Simulation summary

r2SCAN+U gives Al1 Co1 F6 Li1 (P312, trigonal) a net magnetic moment μ of 0.00 μ_B/atom. r2SCAN+rVV10 predicts that CoFeS4 (P21/c) has a net magnetic moment μ of 0.17 μ_B/atom. r2SCAN meta-GGA predicts that K1 O8 S2 Sc1 (C2/m, monoclinic) has a net magnetic moment μ of 0.00 μ_B/atom. r2SCAN meta-GGA predicts that Ga1 Pd2 Sn1 (P21, monoclinic) has a net magnetic moment μ of 0.00 μ_B/atom. HSE06 hybrid DFT gives Cs1 F1 H2 Na2 (Immm, orthorhombic) a net magnetic moment μ of 0.00 μ_B/atom. r2SCAN meta-GGA gives lanthanum oxytelluride (La2O2Te) (P-3m1, trigonal) a net magnetic moment μ of 0.00 μ_B/atom. DFT (PBE) predicts that quaternary Heusler VMnCoAl has a net magnetic moment μ of 0.00 μ_B/atom. r2SCAN+U gives lithium iron dioxide (LiFeO2) (P21, monoclinic) a net magnetic moment μ of 0.00 μ_B/atom. r2SCAN+rVV10 gives Br5 Cs1 K4 (Pmmn, orthorhombic) a net magnetic moment μ of 0.00 μ_B/atom. DFT (PBE) gives B1 Be1 N1 Y1 (P4/nmm, tetragonal) a net magnetic moment μ of 0.00 μ_B/atom. r2SCAN meta-GGA gives Cl8 N4 Tc3 W1 (C2, monoclinic) (remark: the magnetic order is undecided) a net magnetic moment μ of 0.06 μ_B/atom. r2SCAN+U predicts that Co2 Cs3 O5 (P21/m, monoclinic) (remark: the magnetic order is undecided) has a net magnetic moment μ of 0.10 μ_B/atom. DFT (PBEsol) predicts that vanadium(IV) oxide (VO2) (Pbcn, orthorhombic) has a net magnetic moment μ of 0.33 μ_B/atom. r2SCAN meta-GGA predicts that BiPt3Se5 (P31c) has a net magnetic moment μ of 0.00 μ_B/atom. r2SCAN meta-GGA predicts that RbTaB2O6 (Cmcm) has a net magnetic moment μ of 0.00 μ_B/atom. r2SCAN+U predicts that AgMnO3 (R-3) has a net magnetic moment μ of 0.40 μ_B/atom.